[ωB97M-V//ωB97X-D3(BJ)] gas-phase dissociative electron attachment e⁻ + Hf(NMe2)3(O2CH) → Hf(NMe2)2(O2CH)⁻ + NMe2 (remark: not checked against measurements): thermochemical threshold energy at 0 K = 3.84 eV
[HSE06] wurtzite AlN in P63mc, Mo on Al's site, charge 0, spin 1/2, about Cs symmetry, nucleus: Al with 4 N at 1.88 to 1.89 Å, 3.13 Å from the atom with the most spin, mean of 2 alike (remark: the ground state is unsure): quadrupole coupling eQVzz/h of ²⁷Al = -2.10 MHz, field-gradient asymmetry η = 0.34, net spin on the atom (in its Voronoi cell) = 0.004 electrons, net s spin on the atom (in its PAW sphere) = 0.002 electrons, net p spin on the atom (in its PAW sphere) = 0.003 electrons, net d spin on the atom (in its PAW sphere) = 0.001 electrons
[HSE06] interstitial Ga near the interface of amorphous HfO2 on amorphous In3GaZn2O8, 3.5 Å into the amorphous HfO2 from interface 1, bonded to 5 O at charge +3, bonded to 1 Hf + 3 O at charge +1 (remark: one site in one model; not converged with the cell's size; this method missed its lab check): effective correlation energy U (charge +2) = -1.12 eV
[r²SCAN on r²SCAN+rVV10 geometries] hydroxyl-covered monoclinic HfO2(-111) with OH densities of 2.3 nm⁻² (terminal) and 2.3 nm⁻² (bridging), Al atom (bonded to 3 N, and to O of the surface) of intact adsorbed Al(NMe2)3, coverage 0.76 per nm²: Bader charge of Al (ground state) = 2.43 e, Bader charge of Al (with the core hole, counting its charge) = 2.75 e, adsorbate's gain of Bader electrons with the core hole (which overstates the charge transfer) = 0.24